{"formula": "2H-MoS2", "sg": "P63/mmc", "case": "O on S's site next to O on S's site, 2H polytype, at the measured lattice, charge 0", "xc": "r2SCAN", "remark": "such values missed their lab check, which had only other elements", "initial-state Mo 3d BE shift vs. the perfect crystal (avg. of 3 atoms, 1.7 Å from defect center) [eV]": 0.47, "initial-state S 2p BE shift vs. the perfect crystal (avg. of 11 atoms, 3.5 Å from defect center) [eV]": 0.02, "ΔE_B(Mo 3d) w.r.t. perfect bulk (initial-state approx., 1 atom, 3.6 Å from defect center) [eV]": 0.04, "initial-state S 2p BE shift vs. the perfect crystal (avg. of 4 atoms, 5.7 Å from defect center) [eV]": 0.05}